Q: What does r²SCAN give for AlIn2GaN4 in No. 82?
A: The transverse wave speed c_T in a polycrystalline solid is 3.708 km s⁻¹ and the Debye temperature from elastic wave velocities is 523.1 K.

Q: What does PET-OMat-S (machine-learned potential) give for K2Al2Se3S in No. 1?
A: The transverse wave speed c_T in a polycrystalline solid is 1.665 km s⁻¹ and the Debye temperature from elastic wave velocities is 176.2 K.

Task: estimate the SevenNet-l3i5 (machine-learned potential) result for Ba2Ag2Al2Ga3Sn in C2.
Answer: transverse wave speed c_T in a polycrystalline solid 1.553 km s⁻¹ and Debye temperature from elastic wave velocities 178.9 K

Task: estimate the r²SCAN result for Co2Ni2InSnSb2 in No. 25.
Answer: transverse wave speed c_T in a polycrystalline solid 2.533 km s⁻¹ and Debye temperature from elastic wave velocities 328.8 K

Q: What does PBEsol give for Cr12GaSn2 in I4/m?
A: The transverse wave speed c_T in a polycrystalline solid is 3.738 km s⁻¹ and the Debye temperature from elastic wave velocities is 536.0 K.

Task: estimate the PET-OMat-S (machine-learned potential) result for Hf6Re2WPt3 in No. 65.
Answer: transverse wave speed c_T in a polycrystalline solid 2.105 km s⁻¹ and Debye temperature from elastic wave velocities 267.6 K

Q: What does PET-OMat-S (machine-learned potential) give for Cd6MgMnS4Se4 in P2/m?
A: The transverse wave speed c_T in a polycrystalline solid is 2.352 km s⁻¹ and the Debye temperature from elastic wave velocities is 281.1 K.

Q: What does PBEsol give for Sc2AsPO8 in No. 38?
A: The transverse wave speed c_T in a polycrystalline solid is 3.801 km s⁻¹ and the Debye temperature from elastic wave velocities is 545.0 K.

Q: What does r²SCAN give for Zr4CoNiPt2 in Pm?
A: The transverse wave speed c_T in a polycrystalline solid is 2.039 km s⁻¹ and the Debye temperature from elastic wave velocities is 262.3 K.

Task: estimate the MACE-MPA-0 (machine-learned potential) result for RhNi3Pt in No. 8.
Answer: transverse wave speed c_T in a polycrystalline solid 2.675 km s⁻¹ and Debye temperature from elastic wave velocities 382.1 K

Task: estimate the PET-MAD-S 1.6 (machine-learned potential) result for PbCd3Se3S in No. 8.
Answer: transverse wave speed c_T in a polycrystalline solid 1.364 km s⁻¹ and Debye temperature from elastic wave velocities 148.9 K

Q: What does PET-OMat-S (machine-learned potential) give for ScCr2W3 in No. 8?
A: The transverse wave speed c_T in a polycrystalline solid is 2.466 km s⁻¹ and the Debye temperature from elastic wave velocities is 332.3 K.

Q: What does r²SCAN give for Be2AlGaSi2N6 in No. 1?
A: The transverse wave speed c_T in a polycrystalline solid is 6.377 km s⁻¹ and the Debye temperature from elastic wave velocities is 1003 K.

Task: estimate the PET-OMAD-S+D3(BJ) (machine-learned potential) result for Mg3ZnGa2P2N8 in No. 1.
Answer: transverse wave speed c_T in a polycrystalline solid 4.439 km s⁻¹ and Debye temperature from elastic wave velocities 668.9 K

Task: estimate the r²SCAN result for Si3Ge2C in No. 36.
Answer: transverse wave speed c_T in a polycrystalline solid 4.716 km s⁻¹ and Debye temperature from elastic wave velocities 605.6 K

Task: estimate the SevenNet-0 (machine-learned potential) result for Nb5VMoMn in No. 38.
Answer: transverse wave speed c_T in a polycrystalline solid 1.828 km s⁻¹ and Debye temperature from elastic wave velocities 243.3 K

Task: estimate the HSE06 result for La2In2Zn2TeSe5 in Pm.
Answer: transverse wave speed c_T in a polycrystalline solid 1.597 km s⁻¹ and Debye temperature from elastic wave velocities 165.2 K

Q: What does HSE06 give for RuIrO4 in No. 109?
A: The transverse wave speed c_T in a polycrystalline solid is 3.517 km s⁻¹ and the Debye temperature from elastic wave velocities is 539.3 K.

Q: What does PET-MAD-S 1.6 (machine-learned potential) give for RuPd3SiGe3 in No. 6?
A: The transverse wave speed c_T in a polycrystalline solid is 2.186 km s⁻¹ and the Debye temperature from elastic wave velocities is 293.8 K.

Q: What does PET-OMat-S (machine-learned potential) give for Ti3NbNi4 in I4mm?
A: The transverse wave speed c_T in a polycrystalline solid is 2.887 km s⁻¹ and the Debye temperature from elastic wave velocities is 401.8 K.

Task: estimate the r²SCAN result for Mg2ZnNiO4 in No. 65 (remark: not the ground state).
Answer: transverse wave speed c_T in a polycrystalline solid 4.564 km s⁻¹ and Debye temperature from elastic wave velocities 716.7 K

Task: estimate the Stillinger-Weber (force field) result for Cd3HgSSe3 in Amm2.
Answer: transverse wave speed c_T in a polycrystalline solid 2.187 km s⁻¹ and Debye temperature from elastic wave velocities 241.5 K

Q: What does EAM (force field) give for PdPt3Ni6 in No. 6?
A: The transverse wave speed c_T in a polycrystalline solid is 1.942 km s⁻¹ and the Debye temperature from elastic wave velocities is 283.0 K.

Q: What does MACE-MPA-0 (machine-learned potential) give for YLu2Ni3In3 in No. 38?
A: The transverse wave speed c_T in a polycrystalline solid is 2.045 km s⁻¹ and the Debye temperature from elastic wave velocities is 251.4 K.

Task: estimate the SevenNet-l3i5+D3(BJ) (machine-learned potential) result for Mg4ZnCdO6 in No. 6.
Answer: transverse wave speed c_T in a polycrystalline solid 4.046 km s⁻¹ and Debye temperature from elastic wave velocities 619.3 K

Task: estimate the MACE-MPA-0 (machine-learned potential) result for Zr3Ni4SiGe3 in No. 44.
Answer: transverse wave speed c_T in a polycrystalline solid 3.447 km s⁻¹ and Debye temperature from elastic wave velocities 462.0 K

Q: What does HSE06 give for La4Co2PdAuC2 in No. 139?
A: The transverse wave speed c_T in a polycrystalline solid is 2.201 km s⁻¹ and the Debye temperature from elastic wave velocities is 268.3 K.

Task: estimate the MACE-MPA-0 (machine-learned potential) result for Ti8Al2C3NO2 in No. 8.
Answer: transverse wave speed c_T in a polycrystalline solid 4.383 km s⁻¹ and Debye temperature from elastic wave velocities 637.1 K

Task: estimate the PET-OMAD-S (machine-learned potential) result for Ta3TiCu3 in No. 187.
Answer: transverse wave speed c_T in a polycrystalline solid 2.458 km s⁻¹ and Debye temperature from elastic wave velocities 333.7 K

Task: estimate the SevenNet-l3i5+D3(BJ) (machine-learned potential) result for Hf3TiSe8 in No. 1.
Answer: transverse wave speed c_T in a polycrystalline solid 1.871 km s⁻¹ and Debye temperature from elastic wave velocities 224.4 K

Q: What does PET-OMat-S+D3(BJ) (machine-learned potential) give for In4AsP3S8Se8 in No. 5?
A: The transverse wave speed c_T in a polycrystalline solid is 1.602 km s⁻¹ and the Debye temperature from elastic wave velocities is 180.6 K.

Q: What does PBEsol give for CdZn3S3Se in No. 8?
A: The transverse wave speed c_T in a polycrystalline solid is 2.389 km s⁻¹ and the Debye temperature from elastic wave velocities is 287.7 K.